Calculated properties

| compound | space group | case | method | remark | result | expt. |
|---|---|---|---|---|---|---|
| W-site Ge in free-standing 2H-WSe2 single layer | - | - | HSE06 | such values missed their lab check | (-1/-2) double acceptor level above the valence band 1.88 eV; (-1/-2) double acceptor level below the conduction band 0.19 eV; Fermi-level position of the -1/-2 charge-state transition, with the vacuum level as zero -3.59 eV | - |
| monoclinic As2Se3 | P21/c | interstitial N | r²SCAN+rVV10 with HSE06 band edges + a hydrogenic model with r²SCAN's band mass | a lower state may be missing | (0/-1) acceptor level above the valence band 0.08 eV; (0/-1) acceptor level below the conduction band 1.92 eV | - |
| α-quartz SiO2 | - | Pd_Si defect | r²SCAN with HSE06 band edges | less sure for a partly filled d or f shell; an unsure finite-size correction; the host's gap may be too narrow | (-2/-3) triple acceptor level above the valence band 7.19 eV; (-2/-3) triple acceptor level below the conduction band 0.60 eV; (-3/-4) transition level above the valence band 7.48 eV; (-3/-4) transition level below the conduction band 0.31 eV | - |
| single Ga vacancy in a freestanding GaS monolayer | - | - | r²SCAN+rVV10 + SOC | such values missed their lab check | (+1/-1) transition level above the valence band 0.62 eV; (+1/-1) transition level below the conduction band 2.18 eV; Fermi-level position of the +1/-1 charge-state transition, with the vacuum level as zero -5.87 eV | - |
| Cu atom dissolved interstitially in amorphous ZnSnO3 | - | most stable site in each amorphous cell, cell-averaged | r²SCAN+rVV10 on r²SCAN geometries | not checked against measurements; a learned potential made the glass | (+2/+1) double donor level above the valence band 0.90 eV | - |
| monoclinic HfO2 | P2_1/c, monoclinic | Mo_i defect, total magnetization (μB): 2 for q = +2, 1 for q = +1, metastable minimum for q = +1 | HISS | this method missed its lab check | (+2/+1) double donor level above the valence band 4.31 eV; (+2/+1) double donor level below the conduction band 2.26 eV | - |
| Al7ScN8 | Cm, monoclinic | P_i defect, ordered phase of the alloy | HSE06 | a lower state may be missing; the guest may have taken a host atom's site; the host's gap may be too narrow; this method missed its lab check | (-1/-3) transition level above the valence band 4.95 eV; (-1/-3) transition level below the conduction band 0.42 eV | - |
| cubic GaAs | - | Cu_Ga defect, minimum-energy configuration at every charge state | DD-r²SCAN | - | (0/-1) acceptor level above the valence band 0.22 eV; pressure coefficient of the (0/-1) transition level relative to the valence band maximum 0 meV/GPa; pressure coefficient of the (0/-1) transition level relative to the conduction band, as depth below the CBM 114 meV/GPa | GaAs (F-43m): defect level above the valence band = 0.14 eV (for Cu, acceptor, Ga site) |
| wurtzite GaN | P63mc | interstitial Au, in its lowest form at each charge | r2SCAN | one charge would lose its carrier to a band; not checked against measurements | (+2/+1) double donor level above the valence band -0.41 eV; pressure coefficient of the (+2/+1) transition level relative to the valence band maximum -11 meV/GPa; pressure coefficient of the (+2/+1) transition level relative to the conduction band, as depth below the CBM 47 meV/GPa | - |
| beta-Ga2O3 | C2/m, monoclinic | Hg_Ga defect, minimum-energy configuration at every charge state | HSE06 | not checked against measurements | (+1/0) donor level above the valence band 1.12 eV; pressure coefficient of the (+1/0) transition level relative to the valence band maximum 11 meV/GPa; pressure coefficient of the (+1/0) transition level relative to the conduction band, as depth below the CBM 35 meV/GPa | - |
| ZrHfO4 | Cmmm, orthorhombic | Ti_Zr defect | HSE06 | less sure for a partly filled d or f shell; the carriers may be the host's own; a charge may not be stable; the host's gap may be too narrow; this method missed its lab check | (+2/0) transition level above the valence band 0.50 eV; (+2/0) transition level below the conduction band 4.81 eV | - |
| ZnGaInO4 | P2/m, monoclinic | H_i-O_i pair, ordered cations, spin moment of 1 μB in the +2 charge state and 0 μB in the +1 charge state, with the +1 state in a metastable geometry | r2SCAN | the pair isn't bound at some charges; one charge would lose its carrier to a band; this method missed its lab check | (+2/+1) double donor level above the valence band -0.39 eV; (+2/+1) double donor level below the conduction band 2.18 eV | - |
| substitutional OH on the S site in a freestanding 2H-MoS2 monolayer | - | - | dielectric-dependent range-separated hybrid r²SCAN | such values missed their lab check | (+1/0) donor level above the valence band 1.82 eV; (+1/0) donor level below the conduction band 0.94 eV; Fermi-level position of the +1/0 charge-state transition, with the vacuum level as zero -4.84 eV | - |
| alpha-Si3N4 | P31c | interstitial Ag | DD-RSH-CAM | a lower state may be missing; less sure for a partly filled d or f shell; a charge may not be stable; an unsure finite-size correction; the carriers may be the host's own; this method missed its lab check | (-4/-5) transition level above the valence band 6.97 eV; (-4/-5) transition level below the conduction band 0.28 eV | - |
| zinc-blende SiGe | F-43m | B on Si's site next to a vacancy of Ge, an ordered alloy, net spin 1 μB at charge 0 and 0 μB at charge -1 | HISS | the same atoms are lower as another defect; the spin is unsure; this method missed its lab check | (0/-1) acceptor level above the valence band 0.79 eV; (0/-1) acceptor level below the conduction band 0.56 eV | - |
| Ge substituting for B in free-standing single-layer h-BN | - | - | r²SCAN+rVV10 | such values missed their lab check | (+1/0) donor level above the valence band 0.27 eV; Fermi-level position of the +1/0 charge-state transition, with the vacuum level as zero -5.77 eV; (0/-1) acceptor level above the valence band 2.76 eV; Fermi-level position of the 0/-1 charge-state transition, with the vacuum level as zero -3.28 eV | - |
| single In impurity atom in H-free SiOC glass with 9% C | - | most stable site in each amorphous cell, cell-averaged | r²SCAN+rVV10 on r²SCAN geometries | not checked against measurements; the glass is a bond-switching model; charge or spin leaves the guest in some cells | (+1/0) donor level above the valence band 3.78 eV | - |
| zincite (ZnO) | - | Fe_Zn defect, minimum-energy configuration at every charge state | HSE06 | not checked against measurements | (+1/0) donor level above the valence band 2.49 eV; pressure coefficient of the (+1/0) transition level relative to the valence band maximum -4 meV/GPa; pressure coefficient of the (+1/0) transition level relative to the conduction band, as depth below the CBM 20 meV/GPa | ZnO (P63mc): defect level below the conduction band = 1.4 eV (single crystal, for Fe, deep donor, Fe3+ to conduction band, optical ionisation threshold) |
| α-CaF2 | - | V_Ca-V_F pair, minimum-energy configuration at every charge state | HSE06 | not checked against measurements | (-1/-2) double acceptor level above the valence band 8.90 eV | - |
| Al3YN4 | Cm, monoclinic | Si_N defect, alloy with ordered site occupancy, 2a crystallographic site with 4 adjacent aluminum atoms, 2.02 Å away on average | DD-RSH-CAM | a lower state may be missing; an unsure finite-size correction; this method missed its lab check | (+5/+4) transition level above the valence band 1.89 eV; (+5/+4) transition level below the conduction band 2.38 eV | - |
| yttrium aluminum garnet (Al5Y3O12) | - | C_O defect | r²SCAN with HSE06 band edges | a charge may not be stable; the host's gap may be too narrow | (+2/+1) double donor level above the valence band 2.66 eV; (+2/+1) double donor level below the conduction band 3.59 eV | - |
| bixbyite In2O3 | Ia-3, cubic | N_O-V_In pair, minimum-energy configuration at every charge state | r2SCAN | its two charges lie on unlike sites or axes; not checked against measurements | (+2/0) transition level above the valence band 1.54 eV; pressure coefficient of the (+2/0) transition level relative to the valence band maximum -5 meV/GPa; pressure coefficient of the (+2/0) transition level relative to the conduction band, as depth below the CBM 39 meV/GPa | - |
| γ-InSe | R3m, rhombohedral | Ta_i defect | DD-RSH-CAM | a lower state may be missing; spin-orbit coupling matters here, and is left out; less sure for a partly filled d or f shell; a charge may not be stable; this method missed its lab check | (+3/+2) triple donor level above the valence band 0.29 eV; (+3/+2) triple donor level below the conduction band 1.16 eV | - |
| 4H-SiC | P6_3mc, hexagonal | Ag_Si defect, at the 2b Wyckoff position with 4 C nearest neighbours, average distance 1.89 Å | DD-RSH-CAM | less sure for a partly filled d or f shell | (+1/0) donor level above the valence band 0.47 eV; (+1/0) donor level below the conduction band 2.86 eV; (0/-1) acceptor level above the valence band 1.65 eV; (0/-1) acceptor level below the conduction band 1.69 eV; (-1/-2) double acceptor level above the valence band 2.24 eV; (-1/-2) double acceptor level below the conduction band 1.09 eV | - |